Zn2SnGeAs4 (I-4, No. 82) by HSE06 hybrid DFT -> formation energy from the elements -0.25 eV atom⁻¹
Ca4H3F5 (Pm, No. 6) by SCAN -> direction-averaged hole mass mh (harmonic mean) 3.283 m₀
In4Au3SnBi (P3m1) by OFR2 -> DOS within ~0.4 eV of EF 0.366 states/eV per atom
LaInOSe2 (P4/nmm, No. 129), (100) facet, 8.2 Å film by N12 (remark: doubtful: it includes the strain energy of another functional's geometry) -> surface energy γ 0.32 J/m2
Pt5InGe (P4/mmm, No. 123), copper substituting for platinum (Cu_{Pt}) (12-fold site), 1 in 20 by SOGGA (remark: doubtful: it includes the strain energy of another functional's geometry) -> energy of substitution -0.09 eV
ScHfIrCu (F-43m) by rev-vdW-DF2 (remark: doubtful: it includes the strain energy of another functional's geometry) -> formation energy from the elements -0.66 eV atom⁻¹
Ba3MnN3 (P63/m) by r2SCAN meta-GGA (remark: doubtful) -> magnetic moment 0.28 μB/atom
SrCu2Sn (R-3m, No. 166) by PET-MAD-S 1.6 (machine-learned potential) -> formation energy from the elements -0.29 eV atom⁻¹
MgLu2TiO6 (R-3, No. 148) by MACE-MPA-0 (machine-learned potential) -> lowest zone-center optical phonon frequency (negative if imaginary) 111.1 cm^-1
Pb5Se4Te (I4/mmm, No. 139) by r2SCAN meta-GGA -> direction-averaged hole mass mh (harmonic mean) 0.160 m₀
Ga5AlNP5 (Pm, No. 6), neutral lithium interstitial (Li_{i}), 24-atom cell by r2SCAN meta-GGA -> largest displacement magnitude among host-lattice atoms 0.166 Å
Ni3Ge, thin film exposing the (100) face, about 9 Å thick, with Cu for the outermost Ni by r2SCAN meta-GGA (remark: doubtful) -> DOS within ~0.2 eV of EF 0.649 states/eV per atom
Ac2SH4 (R-3m), neutral S vacancy, 49-atom cell, from the pure elements by PET-OMat-S+D3(BJ) (machine-learned potential) -> ΔEf 5.15 eV
NbPdSi (Pnma, No. 62), (110) facet, 9.7 Å film by TM (remark: doubtful: it includes the strain energy of another functional's geometry) -> surface energy γ 2.71 J/m2
Cu9Al2Ge (P4/mmm, No. 123), antimony substituting for germanium (Sb_{Ge}), 1 in 4 by PET-OMAD-S (machine-learned potential) -> energy of substitution 0.54 eV
Sc2TiO5 (Cmcm), (010) surface, 10.2 Å film by HSE06 hybrid DFT -> valence band maximum below the vacuum level 7.86 eV
VNi2Zn (P4/mmm, No. 123) by DFT (PBEsol) -> DOS within ~0.4 eV of EF 0.706 states/eV per atom
CaNi2P4 (Fddd, No. 70), (010) facet, 11.5 Å film by optPBE-vdW -> DOS within ~0.2 eV of EF 0.430 states/eV per atom
Nb6WPt (I4/mmm) by r²SCAN+SOC -> calculated band gap 0.00 eV
CdHg2ZnTe4 (P-4m2, No. 115), neutral cadmium-on-zinc antisite (Cd_{Zn}), 32-atom cell, from the pure elements by PET-OMAD-S+D3(BJ) (machine-learned potential) -> ΔEf 0.05 eV
Sc4C2Bi (R-3m, No. 166), cadmium substituting for bismuth (Cd_{Bi}), 1 in 4 by optB88-vdW (remark: doubtful: it includes the strain energy of another functional's geometry) -> energy of substitution 0.49 eV
β-osmium tetraphosphide (P-1, No. 2) by r2SCAN meta-GGA -> strong-absorption edge at α = 10 × 10⁴ cm⁻¹ 2.138 eV, optical reflectivity at a wavelength of 589 nm 42.03 %, n(589 nm) 4.646, k (589 nm) 0.425, n(193 nm) 2.297, k (193 nm) 3.069
wurtzite-stannite Cu2HgSiS4, manganese substituting for silicon (Mn_{Si}), 1 in 4 by DFT (PBEsol) -> energy of substitution 1.00 eV
alamosite (lead metasilicate) by DD-RSH-CAM -> calculated largest eigenvalue gap in the neighborhood of the Fermi level 5.225 eV, calculated energy gap between occupied and unoccupied states 5.225 eV